Simulation summary

With B3LYP, we obtain for Hf<sub>2</sub>S<sub>4</sub>Se<sub>6</sub>Sn<sub>3</sub> (space group P3m1) (ε<sub>biax</sub> = +1.5% in the (0001) plane) a calculated band-gap energy of 1.71 eV.